First-principles data

When the Hg self-interstitial (Hg_i) in trigonal HgMgSe2 (P3m1, No. 156) is calculated with HSE06 (remark: further charges may be stable), the (+2/0) CTL above the VBM is 0.95 eV and the (+2/0) CTL below the CBM is 0.19 eV.
We ran HSE06 on Y substituting for Sr (Y_Sr) in monoclinic Cu2Sr4O7 (P21/c, No. 14) (site multiplicity 4, Wyckoff letter e, coordinates 0.29 0.22 0.21) (remark: further charges may be stable) and found that its (+1/0) CTL above the VBM is 1.49 eV and its (+1/0) CTL below the CBM is 0.68 eV.
When Sn substituting for In (Sn_In) in tetragonal In2GeSe (I-42d, No. 122) is calculated with HSE06, the (+1/0) CTL above the VBM is 0.49 eV and the (+1/0) CTL below the CBM is 0.00 eV.
We ran r²SCAN on a N vacancy defect (v_N) in cubic BN (F-43m, No. 216) (remark: v_N(-3) can rearrange into a lower defect; v_N(-3) has rearranged away from the named sites; v_N can rearrange into a lower defect; at or just beyond a band edge in HSE06) and found that its (−1/−3) CTL above the VBM is 5.24 eV.
We ran r2SCAN with HSE06 band edges on Mg substituting for Nd (Mg_Nd) in monoclinic NdI3O9 (P21/c, No. 14) (remark: further charges may be stable; 4f levels left out) and found that its (+2/+1) CTL above the VBM is 1.02 eV, its (+2/+1) CTL below the CBM is 3.89 eV, its (+1/−1) CTL above the VBM is 1.19 eV and its (+1/−1) CTL below the CBM is 3.72 eV.
When an interstitial H atom (H_i) in brannerite-type V2MgO6 is calculated with DD-RSH-CAM, the (+1/0) CTL above the VBM is 2.30 eV and the (+1/0) CTL below the CBM is 3.08 eV.
We ran DD-RSH-CAM on antisite Ga on the N sublattice (Ga_N) in orthorhombic GaMg2PN4 (Pmn21, No. 31) (4b position, fractional coordinates 0.22, 0.81, 0.09) (remark: further charges may be stable) and found that its (+4/+3) CTL above the VBM is 1.04 eV, its (+4/+3) CTL below the CBM is 3.87 eV, its (+3/+2) CTL above the VBM is 1.56 eV, its (+3/+2) CTL below the CBM is 3.35 eV, its (+2/+1) CTL above the VBM is 2.04 eV and its (+2/+1) CTL below the CBM is 2.87 eV.
We ran HSE06 on an interstitial H atom (H_i) in tetragonal In2Ba4Te2Se5 (P4/mbm, No. 127) and found that its (+1/−1) CTL above the VBM is 1.91 eV and its (+1/−1) CTL below the CBM is 0.76 eV.